Computed values

When SrMg2Pd (space group Cmcm) is calculated with r²SCAN, the Drude plasma energy ħΩ_p is 4.47 eV, the r.m.s. Fermi speed is 5.69 ×10⁵ m/s, the ρλ is 16.0 ×10⁻¹⁶ Ω m², the lowest free-carrier plasma energy is 3.35 eV, the highest plasma frequency ωp in any direction is 5.44 eV and the ρ × λ (best axis) is 11.7 ×10⁻¹⁶ Ω m².
When HfCuAg (space group P4/nmm) is calculated with r²SCAN, the Drude plasma energy ħΩ_p is 3.63 eV, the r.m.s. Fermi speed is 5.14 ×10⁵ m/s, the ρλ is 19.9 ×10⁻¹⁶ Ω m², the lowest free-carrier plasma energy is 2.96 eV, the highest plasma frequency ωp in any direction is 3.92 eV and the ρ × λ (best axis) is 17.2 ×10⁻¹⁶ Ω m².
When Cu2 Pt3 (space group #164) is calculated with r²SCAN, the Drude plasma energy ħΩ_p is 7.19 eV, the r.m.s. Fermi speed is 6.12 ×10⁵ m/s, the ρλ is 6.60 ×10⁻¹⁶ Ω m², the lowest free-carrier plasma energy is 5.20 eV, the highest plasma frequency ωp in any direction is 8.01 eV and the ρ × λ (best axis) is 5.63 ×10⁻¹⁶ Ω m².
When CaMg2Au2In2 (space group R-3m) is calculated with r²SCAN, the Drude plasma energy ħΩ_p is 5.54 eV, the r.m.s. Fermi speed is 8.74 ×10⁵ m/s, the ρλ is 14.6 ×10⁻¹⁶ Ω m², the lowest free-carrier plasma energy is 5.10 eV, the highest plasma frequency ωp in any direction is 5.74 eV and the ρ × λ (best axis) is 13.9 ×10⁻¹⁶ Ω m².
We ran r²SCAN on C2 Cr2 La1 (space group #139) and found that its Drude plasma energy ħΩ_p is 3.36 eV, its r.m.s. Fermi speed is 3.73 ×10⁵ m/s, its ρλ is 17.9 ×10⁻¹⁶ Ω m², its lowest free-carrier plasma energy is 1.97 eV, its highest plasma frequency ωp in any direction is 3.87 eV and its ρ × λ (best axis) is 14.1 ×10⁻¹⁶ Ω m².
We ran r²SCAN on B2 Ni1 Sc1 (space group #62) and found that its Drude plasma energy ħΩ_p is 3.45 eV, its r.m.s. Fermi speed is 3.71 ×10⁵ m/s, its ρλ is 16.3 ×10⁻¹⁶ Ω m², its lowest free-carrier plasma energy is 3.19 eV, its highest plasma frequency ωp in any direction is 3.90 eV and its ρ × λ (best axis) is 11.3 ×10⁻¹⁶ Ω m².
When CeSmN2 (space group R-3m) is calculated with r²SCAN, the Drude plasma energy ħΩ_p is 2.33 eV, the r.m.s. Fermi speed is 2.47 ×10⁵ m/s, the ρλ is 27.2 ×10⁻¹⁶ Ω m², the lowest free-carrier plasma energy is 1.96 eV, the highest plasma frequency ωp in any direction is 2.49 eV and the ρ × λ (best axis) is 23.8 ×10⁻¹⁶ Ω m².
When Sr3Ir2Ge4 (space group C2/m) is calculated with r²SCAN, the Drude plasma energy ħΩ_p is 2.78 eV, the r.m.s. Fermi speed is 3.68 ×10⁵ m/s, the ρλ is 25.1 ×10⁻¹⁶ Ω m², the lowest free-carrier plasma energy is 2.31 eV, the highest plasma frequency ωp in any direction is 3.02 eV and the ρ × λ (best axis) is 21.8 ×10⁻¹⁶ Ω m².
When Ba4 Ga1 O1 (space group #31) is calculated with r²SCAN, the Drude plasma energy ħΩ_p is 1.56 eV, the r.m.s. Fermi speed is 2.56 ×10⁵ m/s, the ρλ is 58.4 ×10⁻¹⁶ Ω m², the lowest free-carrier plasma energy is 1.27 eV, the highest plasma frequency ωp in any direction is 1.71 eV and the ρ × λ (best axis) is 47.0 ×10⁻¹⁶ Ω m².
We ran r²SCAN on La3Ni3Ga2 (space group Cmcm) and found that its Drude plasma energy ħΩ_p is 2.63 eV, its r.m.s. Fermi speed is 2.79 ×10⁵ m/s, its ρλ is 21.3 ×10⁻¹⁶ Ω m², its lowest free-carrier plasma energy is 1.98 eV, its highest plasma frequency ωp in any direction is 3.10 eV and its ρ × λ (best axis) is 16.0 ×10⁻¹⁶ Ω m².
When Au1 Ga2 Ni3 (space group #123) is calculated with r²SCAN, the Drude plasma energy ħΩ_p is 5.76 eV, the r.m.s. Fermi speed is 5.78 ×10⁵ m/s, the ρλ is 8.84 ×10⁻¹⁶ Ω m², the lowest free-carrier plasma energy is 5.30 eV, the highest plasma frequency ωp in any direction is 5.98 eV and the ρ × λ (best axis) is 8.12 ×10⁻¹⁶ Ω m².
We ran r²SCAN on Ga1 Mn2 Zn6 (space group #69) and found that its Drude plasma energy ħΩ_p is 4.70 eV, its r.m.s. Fermi speed is 5.69 ×10⁵ m/s, its ρλ is 13.6 ×10⁻¹⁶ Ω m², its lowest free-carrier plasma energy is 4.30 eV, its highest plasma frequency ωp in any direction is 5.20 eV and its ρ × λ (best axis) is 11.0 ×10⁻¹⁶ Ω m².
When Sc5SnGe2 (space group I4/mcm) is calculated with r²SCAN, the Drude plasma energy ħΩ_p is 1.68 eV, the r.m.s. Fermi speed is 1.74 ×10⁵ m/s, the ρλ is 35.5 ×10⁻¹⁶ Ω m², the lowest free-carrier plasma energy is 1.61 eV, the highest plasma frequency ωp in any direction is 1.72 eV and the ρ × λ (best axis) is 35.3 ×10⁻¹⁶ Ω m².
When CeAm2O6 (space group P-3m1) is calculated with r²SCAN, the Drude plasma energy ħΩ_p is 1.90 eV, the r.m.s. Fermi speed is 1.74 ×10⁵ m/s, the ρλ is 25.2 ×10⁻¹⁶ Ω m², the lowest free-carrier plasma energy is 0.46 eV, the highest plasma frequency ωp in any direction is 2.31 eV and the ρ × λ (best axis) is 17.3 ×10⁻¹⁶ Ω m².
We ran r²SCAN on Ni5 Si2 Y1 (space group #71) and found that its Drude plasma energy ħΩ_p is 3.33 eV, its r.m.s. Fermi speed is 3.39 ×10⁵ m/s, its ρλ is 16.7 ×10⁻¹⁶ Ω m², its lowest free-carrier plasma energy is 2.95 eV, its highest plasma frequency ωp in any direction is 3.68 eV and its ρ × λ (best axis) is 13.8 ×10⁻¹⁶ Ω m².
We ran r2SCAN+rVV10 on La6 Te8 Y1 (space group #225) and found that its Drude plasma energy ħΩ_p is 3.30 eV, its r.m.s. Fermi speed is 5.46 ×10⁵ m/s and its ρλ is 26.3 ×10⁻¹⁶ Ω m².
When Hf1 Rh5 Ta2 (space group #55) is calculated with r²SCAN, the Drude plasma energy ħΩ_p is 2.60 eV, the r.m.s. Fermi speed is 2.24 ×10⁵ m/s, the ρλ is 18.5 ×10⁻¹⁶ Ω m², the lowest free-carrier plasma energy is 2.18 eV, the highest plasma frequency ωp in any direction is 3.07 eV and the ρ × λ (best axis) is 13.2 ×10⁻¹⁶ Ω m².
We ran r²SCAN on Ag2GaAl (space group R3m) and found that its Drude plasma energy ħΩ_p is 7.72 eV, its r.m.s. Fermi speed is 11.5 ×10⁵ m/s, its ρλ is 9.96 ×10⁻¹⁶ Ω m², its lowest free-carrier plasma energy is 7.19 eV, its highest plasma frequency ωp in any direction is 7.97 eV and its ρ × λ (best axis) is 9.04 ×10⁻¹⁶ Ω m².
We ran r²SCAN on P12 Ru19 Tb5 (space group #189) and found that its Drude plasma energy ħΩ_p is 2.05 eV, its r.m.s. Fermi speed is 2.40 ×10⁵ m/s, its ρλ is 30.0 ×10⁻¹⁶ Ω m², its lowest free-carrier plasma energy is 1.32 eV, its highest plasma frequency ωp in any direction is 3.02 eV and its ρ × λ (best axis) is 14.0 ×10⁻¹⁶ Ω m².
We ran r²SCAN on Ga1 S2 Se3 Y6 (space group #12) and found that its Drude plasma energy ħΩ_p is 4.08 eV, its r.m.s. Fermi speed is 6.56 ×10⁵ m/s, its ρλ is 19.9 ×10⁻¹⁶ Ω m², its lowest free-carrier plasma energy is 3.57 eV, its highest plasma frequency ωp in any direction is 4.35 eV and its ρ × λ (best axis) is 17.5 ×10⁻¹⁶ Ω m².
We ran r²SCAN on Mg1 Ni1 Rh1 (space group #74) and found that its Drude plasma energy ħΩ_p is 4.59 eV, its r.m.s. Fermi speed is 4.19 ×10⁵ m/s, its ρλ is 10.7 ×10⁻¹⁶ Ω m², its lowest free-carrier plasma energy is 4.04 eV, its highest plasma frequency ωp in any direction is 5.22 eV and its ρ × λ (best axis) is 9.29 ×10⁻¹⁶ Ω m².
When Au2 Ga1 Sc1 Zn2 (space group #164) is calculated with r²SCAN, the Drude plasma energy ħΩ_p is 5.36 eV, the r.m.s. Fermi speed is 7.41 ×10⁵ m/s, the ρλ is 13.7 ×10⁻¹⁶ Ω m², the lowest free-carrier plasma energy is 5.26 eV, the highest plasma frequency ωp in any direction is 5.55 eV and the ρ × λ (best axis) is 13.4 ×10⁻¹⁶ Ω m².
We ran r2SCAN+rVV10 on Se3 Y1 (space group #63) and found that its Drude plasma energy ħΩ_p is 6.66 eV, its r.m.s. Fermi speed is 15.4 ×10⁵ m/s, its ρλ is 17.2 ×10⁻¹⁶ Ω m², its lowest free-carrier plasma energy is 0.47 eV, its highest plasma frequency ωp in any direction is 8.15 eV and its ρ × λ (best axis) is 11.5 ×10⁻¹⁶ Ω m².
We ran r2SCAN+rVV10 on Sr8Ag2N (space group C2/m) and found that its Drude plasma energy ħΩ_p is 1.52 eV, its r.m.s. Fermi speed is 2.58 ×10⁵ m/s, its ρλ is 61.0 ×10⁻¹⁶ Ω m², its lowest free-carrier plasma energy is 1.35 eV, its highest plasma frequency ωp in any direction is 1.66 eV and its ρ × λ (best axis) is 53.0 ×10⁻¹⁶ Ω m².
We ran r²SCAN on half-Heusler MgCuSb (space group #216) and found that its Drude plasma energy ħΩ_p is 2.27 eV, its r.m.s. Fermi speed is 6.05 ×10⁵ m/s and its ρλ is 59.5 ×10⁻¹⁶ Ω m².
We ran r²SCAN on Pd1 Rh1 Ti2 (space group #139) and found that its Drude plasma energy ħΩ_p is 4.50 eV, its r.m.s. Fermi speed is 3.55 ×10⁵ m/s, its ρλ is 10.2 ×10⁻¹⁶ Ω m², its lowest free-carrier plasma energy is 3.57 eV, its highest plasma frequency ωp in any direction is 4.90 eV and its ρ × λ (best axis) is 8.81 ×10⁻¹⁶ Ω m².
When Ca1 Ge1 Si1 (space group #166) is calculated with r²SCAN, the Drude plasma energy ħΩ_p is 2.72 eV, the r.m.s. Fermi speed is 6.42 ×10⁵ m/s, the ρλ is 44.3 ×10⁻¹⁶ Ω m², the lowest free-carrier plasma energy is 2.18 eV, the highest plasma frequency ωp in any direction is 2.95 eV and the ρ × λ (best axis) is 35.3 ×10⁻¹⁶ Ω m².
When RhZnSn4 (space group I4/mcm) is calculated with r²SCAN, the Drude plasma energy ħΩ_p is 4.40 eV, the r.m.s. Fermi speed is 5.86 ×10⁵ m/s, the ρλ is 16.1 ×10⁻¹⁶ Ω m², the lowest free-carrier plasma energy is 3.52 eV, the highest plasma frequency ωp in any direction is 5.77 eV and the ρ × λ (best axis) is 10.2 ×10⁻¹⁶ Ω m².
We ran r²SCAN on Gd2 Pt1 Ru1 (space group #123) and found that its Drude plasma energy ħΩ_p is 3.51 eV, its r.m.s. Fermi speed is 6.59 ×10⁵ m/s, its ρλ is 28.2 ×10⁻¹⁶ Ω m², its lowest free-carrier plasma energy is 3.01 eV, its highest plasma frequency ωp in any direction is 4.35 eV and its ρ × λ (best axis) is 18.8 ×10⁻¹⁶ Ω m².
We ran r²SCAN on Ba1 Ca1 Cu1 Ge3 (space group #69) and found that its Drude plasma energy ħΩ_p is 1.73 eV, its r.m.s. Fermi speed is 4.34 ×10⁵ m/s, its ρλ is 73.2 ×10⁻¹⁶ Ω m², its lowest free-carrier plasma energy is 1.43 eV, its highest plasma frequency ωp in any direction is 1.97 eV and its ρ × λ (best axis) is 55.7 ×10⁻¹⁶ Ω m².
When Ca1 Ni1 Pa1 S4 (space group #11) is calculated with r²SCAN, the Drude plasma energy ħΩ_p is 2.02 eV, the r.m.s. Fermi speed is 3.78 ×10⁵ m/s, the ρλ is 45.9 ×10⁻¹⁶ Ω m², the lowest free-carrier plasma energy is 0.23 eV, the highest plasma frequency ωp in any direction is 3.48 eV and the ρ × λ (best axis) is 15.6 ×10⁻¹⁶ Ω m².
We ran r²SCAN on P1 Ti1 W1 (space group #189) and found that its Drude plasma energy ħΩ_p is 2.52 eV, its r.m.s. Fermi speed is 3.39 ×10⁵ m/s, its ρλ is 28.6 ×10⁻¹⁶ Ω m², its lowest free-carrier plasma energy is 2.11 eV, its highest plasma frequency ωp in any direction is 3.17 eV and its ρ × λ (best axis) is 18.5 ×10⁻¹⁶ Ω m².